Computed values

reaction Ir(SiH3)(CO)2(g) + e⁻ → Ir(CO)2⁻(g) + SiH3(g) by B2GP-PLYP-D3(BJ)//ωB97X-D3(BJ) (remark: not checked against measurements) → thermodynamic threshold energy at 0 K 0.65 eV